First-principles data

The Ge_C-C_i associate in C (carbon) (Fd-3m, No. 227) (charge -1, spin 1/2, about Cs symmetry, nucleus: C with 4 C at 1.38 to 1.55 Å, 1.38 Å from the atom with the most spin) was studied in HSE06, where its smallest-magnitude principal value of the ¹³C hyperfine tensor equals -21.9 MHz, its middle principal component of the carbon-13 HFC tensor (ordered by magnitude) equals -22.8 MHz, its ¹³C hyperfine tensor eigenvalue with the largest absolute value equals -27.5 MHz and its core-polarization contribution to the ¹³C isotropic hyperfine coupling constant equals 2.94 MHz.